Computed values

At the CCSD(T)//ωB97X-D3(BJ) level, gaseous TaO(NH2)3 (name: triamidooxotantalum) (remark: not checked against measurements; the ion is at best metastable) shows an anion vertical detachment energy of 0.74 eV.
According to ωB97M-V//ωB97X-D3(BJ), gaseous SeOCl (name: chlorooxoselenium) (remark: not checked against measurements; a ground state's spin is unsure; spin-contaminated) has an anion vertical detachment energy of 4.32 eV.